Simulation summary

With DFT (r2SCAN), we obtain for USbS [P4/nmm] a volume of 24.7 Å³ per atom.
Calculations on Ta2ScRb2CsO8 [P-3m1] with hybrid DFT (HSE06) yield a calculated least direct gap of 6.06 eV.
With r2SCAN linear response, Monte Carlo, we obtain for Ti2CsICl4 [C2/m] a Néel temperature by linear response of 124 K.
With r2SCAN+U, we obtain for rubidium chromium oxide (Rb2Cr3O6) [P-31m] a formation energy of -2.10 eV per atom.
Calculations on thallium lanthanum chloride (TlLa2Cl7) [R3] with hybrid DFT (HSE06) yield a formation energy of -2.31 eV per atom.
Calculations on lithium scandium titanium sulfide (Li3ScTiS5) [Cm] with hybrid DFT (HSE06) yield a calculated band gap of 1.27 eV.
With r2SCAN+rVV10, we obtain for lithium copper nitride (Li2CuN) [Cmcm] a net magnetic moment of 0.00 μB per atom.
Calculations on magnesium thorium oxide (MgThO3) [Pnma] with DFT-PBE yield a formation energy of -3.27 eV per atom.
With DFT (r2SCAN), we obtain for potassium ruthenium oxide (KRuO3) [Pn-3] a net magnetic moment of 0.00 μB per atom.
With DFT (r2SCAN), we obtain for Sc2KSbSe2 [P-3m1] a net magnetic moment of 0.00 μB per atom.
With DFT (r2SCAN), we obtain for BaLaScO4 [P4/nmm] a density of 5.74 g/cm³, an energy above competing phases of 18 meV/atom and a cohesive energy of 6.59 eV/atom.
Calculations on cesium platinum phosphide (Cs2PtP2) [C2/m] with hybrid DFT (HSE06) yield a calculated band gap of 1.67 eV.
With DD-r2SCANH, we obtain for LiCaAlF6 [P-31c] an excess of the least direct gap over the band gap by DD-r2SCANH of 0.05 eV.
With DFT-PBE, we obtain for intermetallic CrPdPt [P4mm] a formation energy of -0.22 eV per atom.
With r2SCAN linear response, we obtain for lithium rhenium oxide (Li2ReO3) [C2/c] a magnon bandwidth by linear response of 488 meV, a Curie-Weiss temperature by linear response of -1626 K and a magnon speed by linear response of 199.2 km/s.
Calculations on magnesium chromium oxide (MgCrO2) [Pmna] with r2SCAN+U yield a density of 3.98 g/cm³ and an energy above competing phases of 333 meV/atom.